r2SCAN ΔSCF on r2SCAN+rVV10 geometries gives a C atom (bonded to 4 F) of intact adsorbed CF4 on bare monoclinic-phase ZrO$_2$ ($\bar{1}$11) substrate (surface concentration Γ = 0.75 nm⁻²) (remark: not checked against measurements) an initial-state part of the C 1s shift (relative to C bonded to 4 F in gaseous CF4) of 0.92 eV.